DFT results

Q: What does LDA give for orthorhombic Pca2_1 Hf0.5Zr0.5O2 with Al and Gd on 6.25% and 6.25% of the cation sites and compensating V_O on 3.12% of the O sites (σ = 0, Hf14Zr14Al2Gd2O62 SQS (one configuration), monodomain, direction 1 = longest axis, direction 3 = +P defined from the fluorite structure) (remark: not checked against measurements)?
A: The stiffness tensor element c11 is 318 GPa, the stiffness tensor element c22 is 386 GPa, the stiffness tensor element c33 is 349 GPa, the stiffness tensor element c23 is 132 GPa, the stiffness tensor element c13 is 133 GPa and the stiffness tensor element c12 is 163 GPa.

Task: estimate the GGA-PBEsol result for wz-ZnO with a cation-site Mg concentration of 4.17% (fully relaxed, single Zn46Mg2O48 SQS, single domain) (remark: not checked against measurements).
Answer: stiffness tensor element c11 202 GPa, stiffness tensor element c12 123 GPa, stiffness tensor element c13 109 GPa, stiffness tensor element c33 214 GPa and stiffness tensor element c44 37 GPa